Calculated properties

* aqueous cleavage of the Si-O bond of SiH(SiH3)2-OH (a cluster model of silicon) by water (helped by H3PO4), 3 further explicit waters, etchant at 1 mol/L, associative path: PBE0-D3(BJ)/SMD//B3LYP-D4 (remark: this method missed its lab check; in ωB97M-V/SMD it lies below a neighboring minimum, so is no barrier from that side) ΔG‡ of the second TS (Si–O scission with H transfer, 25 °C) measured from the separated reactants 63.7 kJ/mol
* the aqueous oxidation of the Ge-Si bond of Ge(SiH3)2(OH)-SiH3 (a cluster model of SiGe) by H2O2 with F⁻, 3 further explicit waters, etchant at 1 mol/L, its parts already together, multistep oxidation: r2SCAN-D4/SMD//B3LYP-D4 (remark: this method missed its lab check; no saddle was found, so a constrained structure stands in for it) ΔG‡(TS2) with respect to the separated reactants for Ge–Si bond scission at 25 °C 37.2 kJ/mol, G(TS3) − ΣG(isolated reactants) for Si–O bond making with H transfer at 25 °C 37.0 kJ/mol
* hydrolysis of Si-O in Si(OH)3-OH by water with NH3 assisting, in aqueous solution, 3 further explicit waters, etchant at 1 mol/L, associative path: ωB97M-V/SMD//B3LYP-D4 (remark: this method missed its lab check; in ωB97M-V/SMD it lies below a neighboring minimum, so is no barrier from that side) G(TS2) − G(separated reactants) for H transfer at 25 °C 51.7 kJ/mol, ΔG‡ for H transfer via TS3 measured from the separated reactants at 25 °C 52.1 kJ/mol
* H3PO4-mediated Si–O bond scission in the SiO2 model cluster SiF3-OSi(OH)3 in water, no further explicit waters, etchant at 1 mol/L, associative path: PBE0-D3(BJ)/SMD//B3LYP-D4 (remark: this method missed its lab check; in ωB97M-V/SMD it lies below a neighboring minimum, so is no barrier from that side) G(TS2) − G(separated reactants) for H transfer at 25 °C 40.3 kJ/mol
* HCl-mediated Sn–O bond scission in the SnO model cluster Sn(OH)-OSnOH in water, 3 further explicit waters, etchant at 1 mol/L, its parts already together, a path on which the metal first binds the new group: LC-ωPBE-D3(BJ)/SMD//B3LYP-D4 (remark: this method missed its lab check; no saddle was found, so a constrained structure stands in for it; includes the metal's uptake of water; the metal may hold too few waters; forms with a further bridge, which can be much lower, were left out) ΔG‡(TS2) with respect to the separated reactants for Sn–O bond scission at 25 °C -107.9 kJ/mol
* GeH(GeH3)(OH)-GeH3 + F⁻ + NH4⁺ in water, Ge-Ge bond cleavage (cluster model of germanium), 3 further explicit waters, etchant at 1 mol/L, its parts already together, direct path with no adduct: r2SCAN-D4/SMD//B3LYP-D4 (remark: this method missed its lab check; no saddle was found, so a constrained structure stands in for it) ΔG‡(TS2) with respect to the separated reactants for Ge–O bond formation at 25 °C 117.1 kJ/mol
* rupture of the Si–Cl bond of the post-halogen-etch silicon model cluster SiH(SiH3)2–Cl by HF(aq), 3 further explicit waters, etchant at 1 mol/L, associative path: ωB97M-V/SMD//B3LYP-D4 (remark: this method missed its lab check; in ωB97M-V/SMD it lies below a neighboring minimum, so is no barrier from that side) G(TS2) − G(separated reactants) for H transfer at 25 °C -0.3 kJ/mol
* the aqueous cleavage of the Zr-O bond of Zr(OH)3-OZr(OH)3 (a cluster model of ZrO2) by H3PO4, 4 further explicit waters, etchant at 1 mol/L, a path on which the metal first binds the new group: PBE0-D3(BJ)/SMD//B3LYP-D4 (remark: this method missed its lab check; in ωB97M-V/SMD it lies below a neighboring minimum, so is no barrier from that side; includes the metal's uptake of water; the metal may hold too few waters; forms with a further bridge, which can be much lower, were left out) G(TS2) − G(separated reactants) for H transfer at 25 °C -88.7 kJ/mol
* NH3-facilitated reaction of water with SiH3-H that breaks the Si–H bond in aqueous solution, 3 further explicit waters, etchant at 1 mol/L, associative path: r2SCAN-D4/SMD//B3LYP-D4 (remark: this method missed its lab check; no saddle was found, so a constrained structure stands in for it) ΔG‡(TS2) with respect to the separated reactants for Si–H bond scission at 25 °C 83.9 kJ/mol
* F⁻-induced scission of the Si-Br bond of the halogen-etched Si model cluster SiH(SiH3)2-Br in water, 3 further explicit waters, etchant at 1 mol/L, associative path: LC-ωPBE-D3(BJ)/SMD//B3LYP-D4 (remark: this method missed its lab check; no saddle was found, so a constrained structure stands in for it) ΔG‡(TS2) with respect to the separated reactants for Si–Br bond scission at 25 °C -30.4 kJ/mol
* H3PO4-mediated Ta–O bond scission in the Ta2O5 model cluster TaO(OH)2-OTaO(OH)2 in water, 6 further explicit waters, etchant at 1 mol/L, a path on which the metal first binds the new group: PBE0-D3(BJ)/SMD//B3LYP-D4 (remark: this method missed its lab check; in ωB97M-V/SMD it lies below a neighboring minimum, so is no barrier from that side; includes the metal's uptake of water; the metal may hold too few waters; forms with a further bridge, which can be much lower, were left out) G(TS2) − G(separated reactants) for H transfer at 25 °C -91.6 kJ/mol, ΔG‡ for H transfer via TS3 measured from the separated reactants at 25 °C -65.5 kJ/mol
* aqueous cleavage of the Si-Si bond of SiF2-Si on an edge of a ten-atom cage cut from silicon and capped with H, as on a (100) face (a cluster model of silicon) by acid hydrolysis with H3O⁺, 3 further explicit waters, etchant at 1 mol/L, associative path: ωB97M-V/C-PCM//B3LYP-D4 (remark: this method missed its lab check; in ωB97M-V/SMD it lies below a neighboring minimum, so is no barrier from that side; probably too high, as the hydronium must stay beside the bond) G(TS2) − G(separated reactants) for H transfer at 25 °C 101.1 kJ/mol, free energy of the H-transfer transition state TS4 relative to the isolated reactants at 25 °C 142.8 kJ/mol
* Ge–Ge bond scission in the Ge model cluster GeH2(GeH3)–GeH3 by F⁻(aq), 2 further explicit waters, etchant at 1 mol/L, direct path with no adduct: r2SCAN-D4/SMD//B3LYP-D4 (remark: this method missed its lab check; no saddle was found, so a constrained structure stands in for it) ΔG‡(TS2) with respect to the separated reactants for Ge–O bond formation at 25 °C 130.5 kJ/mol
* HF-mediated Si–N bond scission in the SiCN model cluster SiF3-N(CH3)2 in water, 3 further explicit waters, etchant at 1 mol/L, associative path: PBE0-D3(BJ)/SMD//B3LYP-D4 (remark: this method missed its lab check; in ωB97M-V/SMD it lies below a neighboring minimum, so is no barrier from that side) free energy of the second transition state (2 hydrogen transfers) with respect to the isolated reactants at 25 °C 9.3 kJ/mol
* SiH3-SiH3 + F⁻ in water, Si-Si bond cleavage (cluster model of silicon), 2 further explicit waters, etchant at 1 mol/L, associative path: r2SCAN-D4/SMD//B3LYP-D4 (remark: this method missed its lab check; no saddle was found, so a constrained structure stands in for it; in ωB97M-V/SMD it lies below a neighboring minimum, so is no barrier from that side) ΔG(TS2, Si–Si cleavage) vs. separated reactants at 25 °C 71.6 kJ/mol
* reaction of the HF2⁻ anion with Si(OH)3–Ge(SiH3)3 (model compound for SiGe) that cleaves the Si–Ge linkage in water, 3 further explicit waters, etchant at 1 mol/L, associative path: LC-ωPBE-D3(BJ)/SMD//B3LYP-D4 (remark: this method missed its lab check; in ωB97M-V/SMD it lies below a neighboring minimum, so is no barrier from that side) ΔG‡(TS2) with respect to the separated reactants for Si–Ge bond scission at 25 °C 44.7 kJ/mol
* aqueous, acetic acid-promoted hydrolysis of the Si–N linkage of the silicon nitride cluster Si(NH2)3–N(SiH3)2, 3 further explicit waters, etchant at 1 mol/L, associative path: LC-ωPBE-D3(BJ)/SMD//B3LYP-D4 (remark: this method missed its lab check; in ωB97M-V/SMD it lies below a neighboring minimum, so is no barrier from that side) G(TS2) − G(separated reactants) for H transfer at 25 °C -12.0 kJ/mol
* the aqueous oxidation of the In-As bond of In(OH)2(H2O)-AsH2 (a cluster model of InAs) by Cl2, 3 further explicit waters, etchant at 1 mol/L, multistep oxidation: ωB97M-V/SMD//B3LYP-D4 (remark: this method missed its lab check; no saddle was found, so a constrained structure stands in for it; includes the metal's uptake of water; the metal may hold too few waters) ΔG‡(TS2) with respect to the separated reactants for As–O bond formation at 25 °C -253.0 kJ/mol, free energy of the third transition state (In-As bond breaking) with respect to the isolated reactants at 25 °C -252.2 kJ/mol
* cleavage by aqueous HF of the Sn–N bond in a SnF3-NHSn(OH)3 cluster modeling the oxidized surface of tin nitride, 3 further explicit waters, etchant at 1 mol/L, a path on which the metal first binds the new group: PBE0-D3(BJ)/SMD//B3LYP-D4 (remark: this method missed its lab check; no saddle was found, so a constrained structure stands in for it; includes the metal's uptake of water; the metal may hold too few waters; forms with a further bridge, which can be much lower, were left out) ΔG‡(TS2) with respect to the separated reactants for Sn–N bond scission at 25 °C -78.2 kJ/mol
* aqueous cleavage of the Si-C bond of Si(OH)-CH2 at a corner of the cage Si4(CH2)6, whose other corners bear H (a cluster model of SiC) by acid hydrolysis with H3O⁺, 3 further explicit waters, etchant at 1 mol/L, dissociative path: r2SCAN-D4/SMD//B3LYP-D4 (remark: this method missed its lab check; no saddle was found, so a constrained structure stands in for it; probably too high, as the hydronium must stay beside the bond) ΔG‡(TS2) with respect to the separated reactants for Si–O bond formation at 25 °C 72.7 kJ/mol
* hydrolysis of the Si–O bond in the SiO2 cluster model SiF3-OSi(OH)3 by H2O in aqueous solution, 6 further explicit waters, in pure water, associative path: ωB97M-V/C-PCM//B3LYP-D4 (remark: this method missed its lab check; in ωB97M-V/SMD it lies below a neighboring minimum, so is no barrier from that side) G(TS2) − G(separated reactants) for H transfer at 25 °C 2.0 kJ/mol
* Si–Ge bond cleavage in Si(SiH3)2(OH)-GeH3 (a cluster model of SiGe) by F⁻ in aqueous solution, 3 further explicit waters, etchant at 1 mol/L, associative path: PBE0-D3(BJ)/SMD//B3LYP-D4 (remark: this method missed its lab check; no saddle was found, so a constrained structure stands in for it) ΔG‡(TS2) with respect to the separated reactants for Si–Ge bond scission at 25 °C 34.4 kJ/mol
* reaction of HF(aq) with the low-k SiOCH model cluster Si(CH3)(OH)2-OSiH3 that cleaves the Si–O bond, 4 further explicit waters, etchant at 1 mol/L, associative path: ωB97M-V/SMD//B3LYP-D4 (remark: this method missed its lab check; in ωB97M-V/SMD it lies below a neighboring minimum, so is no barrier from that side) G(TS2) − G(separated reactants) for H transfer at 25 °C 52.7 kJ/mol, free energy of the third transition state (Si-O bond breaking) with respect to the isolated reactants at 25 °C 46.0 kJ/mol
* the aqueous cleavage of the Si-O bond of Si(CH3)2(OH)-OSi(OH)3 (a cluster model of a low-k organosilicate) by HF with H3PO4, 3 further explicit waters, etchant at 1 mol/L, its parts already together, associative path: ωB97M-V/C-PCM//B3LYP-D4 (remark: this method missed its lab check; in ωB97M-V/SMD it lies below a neighboring minimum, so is no barrier from that side) G(TS2) − G(separated reactants) for H transfer at 25 °C 79.4 kJ/mol, ΔG(isolated reactants → TS3) at 25 °C with Si-O bond breaking and H transfer in TS3 80.6 kJ/mol